Calculated properties

PET-OMAD-S (machine-learned potential) run on Ag9Au5 (P3m1, #156) finished: formation enthalpy = -0.01 eV per atom